According to SevenNet-0 (machine-learned potential), NiCo₂AgAl₂ in P-4m2 has a volume of 15.8 Å³ per atom.
According to PBE+D3(BJ), AlB₅N₃P₃ in Amm2 has a formation energy of -0.17 eV per atom.
According to DFT (r2SCAN), Al₅GaN₆ in P31m (remark: doubtful: it includes the strain energy of another functional's geometry) has a formation energy of -1.52 eV per atom.
According to PET-MAD-S 1.6 (machine-learned potential), ScGaAl₂N₄ in Pm has a bulk modulus of 182 GPa.